DFT results

DFT (r2SCAN) run on Al8Mo11ReN24 [Amm2] finished: total magnetic moment per atom = 0.00 Bohr magnetons per atom